Simulation summary

According to r²SCAN on r²SCAN+rVV10 geometries, an F atom (bonded to Ru of the surface; one of 2 alike) of reacted SF6 (split into F3S (with no bond to the surface) and 3 × F (on Ru)) on (2×2)-O/Ru(0001) (0.25 ML, hcp hollow) (coverage 0.99 per nm²) (remark: other products may be lower) has a Q$_{Bader}$ of F (ground state) of -0.65 e, a Bader charge on F in the core-hole state, including the charge of the hole of -0.03 e, a Bader electron gain ΔN of the adsorbate in response to core ionization (overestimates the transferred charge) of 0.38 and a range of initial-state F 1s core-level shifts among like atoms (max − min) of 0.22 eV.

At the r²SCAN on r²SCAN+rVV10 geometries level, an F atom (in a molecule with no bond to the surface; bonded to H; accepting an H bond from O, donating an H bond to O) of intact adsorbed HF on amorphous SiO2 with 4.1 OH per nm² (coverage 0.69 per nm²) (remark: one small patch, and a learned potential made the glass; the surface is metastable, as it has a lower form) shows a Q$_{Bader}$ of F (ground state) of -0.80 e, a Bader charge on F in the core-hole state, including the charge of the hole of -0.01 e and a Bader electron gain ΔN of the adsorbate in response to core ionization (overestimates the transferred charge) of 0.13.

At the r2SCAN level, F trapped at a vacancy in Ir (Fm-3m) (F next to 9 Ir) shows a q$_{Bader}$(F) of -0.64 e and a Bader atomic volume of fluorine of 8.7 Å^3.

At the r²SCAN on r²SCAN+rVV10 geometries level, an F atom (bonded to C) of gaseous fluoromethane (CH3F) (isolated molecule) shows a Q$_{Bader}$ of F (ground state) of -0.67 e and a Bader charge on F in the core-hole state, including the charge of the hole of 0.09 e.

At the r²SCAN on r²SCAN+rVV10 geometries level, an F atom (bonded to Ti of the surface; one of 3 alike) of reacted ClF3 (split into Cl (on Ti) and 3 × F (on Ti)) on clean TiN(100) slab (coverage 0.86 per nm²) (remark: other products may be lower) shows a Q$_{Bader}$ of F (ground state) of -0.65 e, a Bader charge on F in the core-hole state, including the charge of the hole of 0.01 e and a Bader electron gain ΔN of the adsorbate in response to core ionization (overestimates the transferred charge) of 0.41.

At the r2SCAN level, F trapped at a vacancy of Si in TiSi2 (Cmcm) (the lowest of the inequivalent Si sites, F next to 3 Ti and 3 Si) shows a q$_{Bader}$(F) of -0.84 e and a Bader atomic volume of fluorine of 9.9 Å^3.

At the r²SCAN on r²SCAN+rVV10 geometries level, an F atom (bonded to Al, and to Cu of the surface; one of 2 alike) of intact adsorbed AlF3 on pristine copper (111) substrate (coverage 1.14 per nm²) shows a Q$_{Bader}$ of F (ground state) of -0.85 e, a Bader charge on F in the core-hole state, including the charge of the hole of -0.07 e and a Bader electron gain ΔN of the adsorbate in response to core ionization (overestimates the transferred charge) of 0.45.

According to r2SCAN, an added F atom (bonded to 1 Si at 1.63 Å and 1 Ti at 2.23 Å with an angle of 158°; 2.1 Å into the amorphous SiO2 from the electrode's outer plane) at F on O's site (2.1 Å into the amorphous SiO2 from the electrode's outer plane) in a stack of TiN(001)/a-HfO$_{2}$/a-SiO$_{2}$/TiN(001) with 1.7 nm⁻² of excess O (remark: one small model of the interface) has a topological (Bader) charge of F in the ground state of -0.89 e and a core-hole-induced increase in on-site electron occupation for bands within about 1 eV of E$_{F}$ of 0.00.

At the r2SCAN level, F bound to the Al vacancy in AlSc (Pm-3m) (F next to 1 Al and 4 Sc) shows a q$_{Bader}$(F) of -0.98 e and a Bader atomic volume of fluorine of 11.7 Å^3.

According to r²SCAN on r²SCAN+rVV10 geometries, an F atom (bonded to N; one of 3 alike) of intact adsorbed NF3 on bare NiSi (010) substrate (Pnma axes, b < a, c) (coverage 0.89 per nm²) (remark: the thin slab distorts; the surface is metastable, as it has a lower form; at best metastable, as a reacted form is lower) has a Q$_{Bader}$ of F (ground state) of -0.29 e, a Bader charge on F in the core-hole state, including the charge of the hole of 0.13 e, a Bader electron gain ΔN of the adsorbate in response to core ionization (overestimates the transferred charge) of 0.80 and a range of initial-state F 1s core-level shifts among like atoms (max − min) of 0.08 eV.

According to r²SCAN on r²SCAN+rVV10 geometries, a surface F atom (bonded to 2 Ti; 1.1 Å below the surface's top heavy atom; one of 6 alike) of fluorinated anatase TiO2(101), with 5.2 terminal F and 5.2 bridging F per nm² has a Q$_{Bader}$ of F (ground state) of -0.69 e and a Bader charge on F in the core-hole state, including the charge of the hole of 0.01 e.

At the r²SCAN on r²SCAN+rVV10 geometries level, an F atom (bonded to Si, and to Al of the surface; F-Si 1.89 Å, F-surface Al 1.76 Å) of intact adsorbed SiF4 on clean α-Al$_{2}$O$_{3}$(0001) (coverage 0.73 per nm²) (remark: partly dissociated, with a bond stretched by over 18%; a bond of the surface opens) shows a Q$_{Bader}$ of F (ground state) of -0.86 e, a Bader charge on F in the core-hole state, including the charge of the hole of -0.04 e and a Bader electron gain ΔN of the adsorbate in response to core ionization (overestimates the transferred charge) of 0.14.

According to r2SCAN, F on O's site next to N on O's site in Si2N2O (Cmc21) (charge 0, atom: F with 2 Si at 1.78 Å, part of the defect) has a QTAIM atomic charge of F in the ground state of -0.92 e.

At the r²SCAN on r²SCAN+rVV10 geometries level, an F atom (bonded to C; one of 5 alike) of intact adsorbed hexafluoroacetylacetone (enol) on clean monoclinic ZrO$_{2}$(-111) surface (coverage 0.75 per nm²) (remark: at best metastable, as a reacted form is lower) shows a Q$_{Bader}$ of F (ground state) of -0.67 e, a Bader charge on F in the core-hole state, including the charge of the hole of 0.06 e, a Bader electron gain ΔN of the adsorbate in response to core ionization (overestimates the transferred charge) of 0.12 and a range of initial-state F 1s core-level shifts among like atoms (max − min) of 0.30 eV.

At the r²SCAN on r²SCAN+rVV10 geometries level, a surface F atom (bonded to 2 Hf; 0.6 Å below the surface's top heavy atom; one of 4 alike) of fluorinated monoclinic HfO$_{2}$(001) with 7.6 × 10¹⁴ bridging F atoms/cm² (remark: one of several forms of this termination; the surface is metastable, as it has a lower form) shows a Q$_{Bader}$ of F (ground state) of -0.76 e and a Bader charge on F in the core-hole state, including the charge of the hole of 0.00 e.

At the r²SCAN on r²SCAN+rVV10 geometries level, a surface F atom (bonded to Si; level with the adsorbate-free surface's top heavy atom) beside reacted GaMe3 (split into C2H6Ga (on Si) and CH3 (on Si)) on (2×1)-reconstructed Si(100) surface with each dimer atom capped by one F (coverage 0.85 per nm²) (remark: other products may be lower) shows a Q$_{Bader}$ of F (ground state) of -0.86 e and a Bader charge on F in the core-hole state, including the charge of the hole of -0.08 e.

According to r2SCAN, a complex of nitrogen-site fluorine and gallium-site boron (F$_{\mathrm{N}}$–B$_{\mathrm{Ga}}$) in wurtzite GaN (P6$_{3}$mc) (charge 0, atom: F with 1 B at 1.44 Å, part of the defect) has a QTAIM atomic charge of F in the ground state of -0.91 e.

At the r2SCAN level, a complex of a fluorine interstitial and silicon-site phosphorus (F$_{\mathrm{i}}$–P$_{\mathrm{Si}}$) in 4H-CSi (P6$_{3}$mc) (4H polytype, charge 0, on the Si site with 4 C at 1.88 to 1.89 Å, atom: F with 3 Si at 1.86 to 1.88 Å and 6 C at 2.24 to 2.29 Å, part of the defect) shows a QTAIM atomic charge of F in the ground state of -0.97 e.

At the r2SCAN level, a fluorine interstitial (F$_{\mathrm{i}}$) in CTa (Fm-3m) (most stable site, F takes a site of C and pushes that atom out, F next to 6 Ta and 4 C, host C displaced off the lattice sites) shows a q$_{Bader}$(F) of -0.88 e and a Bader atomic volume of fluorine of 9.2 Å^3.

At the r2SCAN level, an added F atom (bonded to 1 Ti at 1.92 Å and 1 Hf at 2.61 Å with an angle of 129°; 1.9 Å into the amorphous HfO2 from the electrode's outer plane) at F on O's site (1.9 Å into the amorphous HfO2 from the electrode's outer plane) in a stack of amorphous HfO$_{2}$ film with TiN(001) top and bottom electrodes and 5.2 × 10¹⁴ cm⁻² of extra oxygen (remark: one small model of the interface; the stack has a lower, rebuilt form) shows a topological (Bader) charge of F in the ground state of -0.75 e and a core-hole-induced increase in on-site electron occupation for bands within about 1 eV of E$_{F}$ of 0.00.

According to r²SCAN on r²SCAN+rVV10 geometries, an F atom (bonded to C; one of 6 alike) of intact adsorbed hexafluoroacetylacetone (enol) on OH-terminated amorphous InGaZnO$_{4}$ (6.9 OH nm⁻²) (coverage 0.86 per nm²) (remark: one small patch, and a learned potential made the glass; the surface is metastable, as it has a lower form; at best metastable, as a reacted form is lower; a bond of the surface opens) has a Q$_{Bader}$ of F (ground state) of -0.67 e, a Bader charge on F in the core-hole state, including the charge of the hole of 0.07 e, a Bader electron gain ΔN of the adsorbate in response to core ionization (overestimates the transferred charge) of 0.17 and a range of initial-state F 1s core-level shifts among like atoms (max − min) of 0.31 eV.

According to r²SCAN on r²SCAN+rVV10 geometries, an F atom (in C2F3O2, which has no bond to the surface; bonded to C; one of 3 alike) of reacted CF3COOH (split into C2F3O2 (with no bond to the surface) and H (on N)) on β-Si3N4(0001) with 6.0 NH2 and 6.0 NH per nm² (coverage 0.67 per nm²) (remark: other products may be lower) has a Q$_{Bader}$ of F (ground state) of -0.67 e, a Bader charge on F in the core-hole state, including the charge of the hole of 0.07 e, a Bader electron gain ΔN of the adsorbate in response to core ionization (overestimates the transferred charge) of 0.07 and a range of initial-state F 1s core-level shifts among like atoms (max − min) of 0.09 eV.

At the r²SCAN on r²SCAN+rVV10 geometries level, an F atom (bonded to C, and to W of the surface) of intact adsorbed hexafluoroacetylacetone (enol) on pristine tungsten (110) substrate (coverage 0.88 per nm²) shows a Q$_{Bader}$ of F (ground state) of -0.68 e, a Bader charge on F in the core-hole state, including the charge of the hole of 0.00 e and a Bader electron gain ΔN of the adsorbate in response to core ionization (overestimates the transferred charge) of 0.43.

According to r2SCAN, F bound to the Al vacancy in AlRh (Pm-3m) (F next to 8 Rh and 6 Al) has a q$_{Bader}$(F) of -0.74 e and a Bader atomic volume of fluorine of 9.6 Å^3.